With r²SCAN, we obtain for Ir5Co [P4/mmm, no. 123] (remark: without LO-TO splitting) a maximum zone-center phonon frequency (no LO-TO splitting) of 245 cm-1.